Calculated properties

According to HSE06@PBE, a two-dimensional structure of WSSe (both in-plane lattice constants changed by -1.6%) (remark: doubtful) has an EA of 3.6 eV.

According to DFT (PBE), a two-dimensional structure of Sn2VS4Se2 has a highest spin magnetic moment among all atomic sites of 1.039 μ_B.